DFT results

crystal, space group, system, method, remark, result
LaPdO3, Pnma, "r2SCAN structure, axes c < a < b", HSE06 + Boltzmann transport with a constant mean free path, the same calculation in r2SCAN missed its lab check; the mean Hall coefficient's sign depends on the scattering that is assumed; so anisotropic that a polycrystal's value can lie far from the mean, "low-field ordinary Hall constant at 295 K for a field applied along the a direction (positive if hole-like) -4.46 ×10⁻¹⁰ m³/C; ordinary Hall coefficient for B ∥ b and ω_cτ ≪ 1 at 295 K (R_H < 0 for electrons) 2.44 ×10⁻¹⁰ m³/C; low-field ordinary R_H (295 K, H ∥ c) -3.46 ×10⁻¹⁰ m³/C; orientation-averaged normal Hall coefficient at 295 K (low field, negative for n-type conduction) -1.82 ×10⁻¹⁰ m³/C"
La₂Ni₂In, #55, "r2SCAN structure, axes c < a < b", HSE06 + Boltzmann transport with a constant mean free path, the same calculation in r2SCAN missed its lab check; so anisotropic that a polycrystal's value can lie far from the mean, "low-field ordinary Hall constant at 295 K for a field applied along the a direction (positive if hole-like) 2.52 ×10⁻¹⁰ m³/C; ordinary Hall coefficient for B ∥ b and ω_cτ ≪ 1 at 295 K (R_H < 0 for electrons) -0.216 ×10⁻¹⁰ m³/C; low-field ordinary R_H (295 K, H ∥ c) -5.68 ×10⁻¹⁰ m³/C; orientation-averaged normal Hall coefficient at 295 K (low field, negative for n-type conduction) -1.12 ×10⁻¹⁰ m³/C"
Os₃Sn₇, #229, r2SCAN structure, LAK + Boltzmann transport with a constant relaxation time, the same calculation in r2SCAN missed its lab check on Hall coefficients for a constant mean free path, ordinary low-field Hall coefficient R_H at 295 K (negative for electrons) 10.3 ×10⁻¹⁰ m³/C
NbVP, Pnma, "r2SCAN structure, axes b < a < c", LAK + Boltzmann transport with a constant mean free path, the same calculation in r2SCAN missed its lab check, "low-field ordinary Hall constant at 295 K for a field applied along the a direction (positive if hole-like) -2.84 ×10⁻¹⁰ m³/C; ordinary Hall coefficient for B ∥ b and ω_cτ ≪ 1 at 295 K (R_H < 0 for electrons) -1.03 ×10⁻¹⁰ m³/C; low-field ordinary R_H (295 K, H ∥ c) -1.12 ×10⁻¹⁰ m³/C; orientation-averaged normal Hall coefficient at 295 K (low field, negative for n-type conduction) -1.66 ×10⁻¹⁰ m³/C"
AgInSe₂, #166, r2SCAN structure, r2SCAN + Boltzmann transport with a constant mean free path, "this method missed its lab check; it has a gap, or nearly one, in some functional, so may be no metal; the lattice has imaginary phonons at 295 K in one or more functionals; the mean Hall coefficient's sign depends on the scattering that is assumed; the bands' parts of the mean Hall coefficient nearly cancel, so unequal scattering could change even its sign", "low-field ordinary Hall constant at 295 K for a field applied along the a direction (positive if hole-like) 10.6 ×10⁻¹⁰ m³/C; low-field ordinary R_H (295 K, H ∥ c) 26.5 ×10⁻¹⁰ m³/C; orientation-averaged normal Hall coefficient at 295 K (low field, negative for n-type conduction) 15.9 ×10⁻¹⁰ m³/C"
TiOsGe, #46, "r2SCAN structure, axes c < a < b", r2SCAN with spin–orbit coupling + Boltzmann transport with a constant mean free path, the same calculation in r2SCAN missed its lab check; the mean Hall coefficient's sign depends on the scattering that is assumed; so anisotropic that a polycrystal's value can lie far from the mean, "low-field ordinary Hall constant at 295 K for a field applied along the a direction (positive if hole-like) -3.58 ×10⁻¹⁰ m³/C; ordinary Hall coefficient for B ∥ b and ω_cτ ≪ 1 at 295 K (R_H < 0 for electrons) 7.32 ×10⁻¹⁰ m³/C; low-field ordinary R_H (295 K, H ∥ c) -8.62 ×10⁻¹⁰ m³/C; orientation-averaged normal Hall coefficient at 295 K (low field, negative for n-type conduction) -1.63 ×10⁻¹⁰ m³/C"
LaNi₂Ge₂, #139, r2SCAN structure, HSE06 + Boltzmann transport with a constant mean free path, the same calculation in r2SCAN missed its lab check, "low-field ordinary Hall constant at 295 K for a field applied along the a direction (positive if hole-like) 2.17 ×10⁻¹⁰ m³/C; low-field ordinary R_H (295 K, H ∥ c) -1.09 ×10⁻¹⁰ m³/C; orientation-averaged normal Hall coefficient at 295 K (low field, negative for n-type conduction) 1.09 ×10⁻¹⁰ m³/C"
ordered Mg₀.₅Zn₀.₅Ag, #225, r2SCAN structure, r2SCAN + Boltzmann transport with a constant relaxation time, this method missed its lab check on Hall coefficients for a constant mean free path, ordinary low-field Hall coefficient R_H at 295 K (negative for electrons) 0.206 ×10⁻¹⁰ m³/C
YMgCu4, F-43m, r2SCAN structure, LAK + Boltzmann transport with a constant mean free path, the same calculation in r2SCAN missed its lab check, ordinary low-field Hall coefficient R_H at 295 K (negative for electrons) -0.544 ×10⁻¹⁰ m³/C
BaIr₂In₉, #191, r2SCAN structure, HSE06 + Boltzmann transport with a constant relaxation time, the same calculation in r2SCAN missed its lab check on Hall coefficients for a constant mean free path, "low-field ordinary Hall constant at 295 K for a field applied along the a direction (positive if hole-like) 13.9 ×10⁻¹⁰ m³/C; low-field ordinary R_H (295 K, H ∥ c) 21.7 ×10⁻¹⁰ m³/C; orientation-averaged normal Hall coefficient at 295 K (low field, negative for n-type conduction) 16.5 ×10⁻¹⁰ m³/C"
CaPdIn, #62, "r2SCAN structure, axes b < a < c", HSE06 + Boltzmann transport with a constant relaxation time, the same calculation in r2SCAN missed its lab check on Hall coefficients for a constant mean free path; a component's sign depends on the scattering that is assumed; so anisotropic that a polycrystal's value can lie far from the mean, "low-field ordinary Hall constant at 295 K for a field applied along the a direction (positive if hole-like) 5.00 ×10⁻¹⁰ m³/C; ordinary Hall coefficient for B ∥ b and ω_cτ ≪ 1 at 295 K (R_H < 0 for electrons) 1.47 ×10⁻¹⁰ m³/C; low-field ordinary R_H (295 K, H ∥ c) 1.59 ×10⁻¹⁰ m³/C; orientation-averaged normal Hall coefficient at 295 K (low field, negative for n-type conduction) 2.69 ×10⁻¹⁰ m³/C"
HfRhSi, Pnma, "r2SCAN structure, axes b < a < c", PBEsol + Boltzmann transport with a constant relaxation time, the same calculation in r2SCAN missed its lab check on Hall coefficients for a constant mean free path; a component's sign depends on the scattering that is assumed, "low-field ordinary Hall constant at 295 K for a field applied along the a direction (positive if hole-like) 0.432 ×10⁻¹⁰ m³/C; ordinary Hall coefficient for B ∥ b and ω_cτ ≪ 1 at 295 K (R_H < 0 for electrons) 3.20 ×10⁻¹⁰ m³/C; low-field ordinary R_H (295 K, H ∥ c) 1.01 ×10⁻¹⁰ m³/C; orientation-averaged normal Hall coefficient at 295 K (low field, negative for n-type conduction) 1.55 ×10⁻¹⁰ m³/C"